PrRuGe in P4/nmm by PET-OMat-S (machine-learned potential) → ΔH_f -0.6 eV per atom
Nb5CuO6 in P4/mmm, two widely spaced dopants by r²SCAN (remark: doubtful: it includes the strain energy of another functional's geometry) → binding energy E_b of the defect pair (negative for attraction) -0.514 eV
InHBr(010) in C2/m, 13.1 Å thin film by optB88-vdW → ionization energy 5.6 eV
PrZnSbO(101) in P4/nmm, 3.7 Å thin film by MGGAC → magnetic moment 0.5 Bohr magnetons per atom